First-principles data

We ran LAK on r²SCAN geometries on an O atom (bonded to 2 Ga and 1 Zn; 3.37 Å from the defect) at interstitial H (charge -1; as a hydroxyl; nearest metals Ga at 2.3 Å, Zn at 2.5 Å, Zn at 2.8 Å, Ga at 2.9 Å and In at 2.9 Å) in In-Ga-Zn oxide (amorphous, 2:3:1 metal atomic ratio) (remark: such values missed their lab check; a learned potential made the glass; it may ionize in a larger cell; metals trap two of the electrons, and in HSE06 such forms are almost never as stable as charge +1) and found that its NQCC C_Q for ¹⁷O is 5.61 MHz.
We ran r2SCAN on Zn on Y's site in cubic Y2O3 (Ia-3) (on the Y site with 6 O neighbours at a mean 2.28 Å, net spin 0 μB at charge -1 and 1 μB at charge -2) (remark: it has rearranged away from the named sites; one charge is never the lowest (negative U); one vibration describes it poorly; one charge would lose its carrier to a band; such values missed their lab check) and found that its S (q = -1, from the q = -2 geometry) is 75, its effective phonon energy ħΩ in charge state -1, along the -1/-2 configuration coordinate is 20 meV and its effective phonon energy ħΩ in charge state -2, along the -1/-2 configuration coordinate is 19 meV.
When Ru(CH2CHCHCH2)(PhEt) adsorbed on Ru(0001) precovered with 3.8 NH per nm² (1.59 nm² cell, PhEt: ethylbenzene) is calculated with optB88-vdW//rev-vdW-DF2 (remark: the same calculation in rev-vdW-DF2 missed its lab check on clean surfaces; a bond is so stretched that an adsorbate may be little more than its pieces), the binding energy to the surface (negative if bound) is -2.31 eV and the adsorption energy difference from the bare surface (positive if weaker) is 1.11 eV.
When substitutional In on the Al site in sapphire (aluminum(III) oxide) (net magnetization 1 μB (q = -1), 0 μB (q = -2)) is calculated with DD-r²SCAN + one-dimensional multiphonon theory with HSE06 coupling (remark: one charge is never the lowest (negative U); such values missed their lab check badly, and real capture can be far faster), the σ$_n$ (direct multiphonon, 300 K, q = -1) is 1.9e-15 cm².